Calculated properties

Al3 Au1 Ca3 Si2 [P-62m], keeping the Ca3NiAl3Si2 lattice
functional: SCAN
electronic DOS in a window of about ±0.2 eV centered on the Fermi energy: 0.192 states/eV per atom

Pd2B [Pnnm], -1% uniaxial strain along [001]
functional: HSEsol
electronic DOS in a window of about ±0.2 eV centered on the Fermi energy: 0.202 states/eV per atom
E_strained − E_unstrained: 0.566 meV/atom
uniaxial stress (tension positive): -1.831 GPa

Hg1 P1 Sb1 [Cm], +1.6% strain along [010], no Poisson relaxation
functional: HSE06+D3(BJ)
electronic DOS in a window of about ±0.2 eV centered on the Fermi energy: 0.048 states/eV per atom

rock-salt HfC [Fm-3m], uniaxial strain ε = +1.5% along [110]
functional: revTPSS
electronic DOS in a window of about ±0.2 eV centered on the Fermi energy: 0.143 states/eV per atom
E_strained − E_unstrained: 3.692 meV/atom
uniaxial stress (tension positive): 6.457 GPa

B1 Pt2 [P63/mmc], strained +3.38% in shear between [0001] and [11-20]
functional: LDA
electronic DOS in a window of about ±0.2 eV centered on the Fermi energy: 0.575 states/eV per atom
E_strained − E_unstrained: -0.099 meV/atom
shear stress: -0.076 GPa

AuCu4In [P3m1]
functional: AM05
remark: doubtful
electronic DOS in a window of about ±0.2 eV centered on the Fermi energy: 0.275 states/eV per atom

In1 Sb1 Sn1 [P3m1], uniaxial strain ε = -0.75% along [0001]
functional: LAK
electronic DOS in a window of about ±0.2 eV centered on the Fermi energy: 0.359 states/eV per atom

Sc2Al3 [P4/m]
functional: r2SCAN
electronic DOS in a window of about ±0.2 eV centered on the Fermi energy: 0.566 states/eV per atom

P1 Rh1 Ta1 [P-62m]
functional: r2SCAN
electronic DOS in a window of about ±0.2 eV centered on the Fermi energy: 0.497 states/eV per atom

Al3 Pt1 Rh1 Ru1 [Amm2], under biaxial strain of +1.5% in the (001) plane
functional: r2SCAN
electronic DOS in a window of about ±0.2 eV centered on the Fermi energy: 0.214 states/eV per atom
E_strained − E_unstrained: 6.975 meV/atom
direction-averaged in-plane stress σip (positive for tension): 5.306 GPa

Mg1 Sc2 [Cmcm]
functional: HSE06
electronic DOS in a window of about ±0.2 eV centered on the Fermi energy: 0.994 states/eV per atom

Pd2 Sc1 Zn3 [P4mm]
functional: HSE06
electronic DOS in a window of about ±0.2 eV centered on the Fermi energy: 0.297 states/eV per atom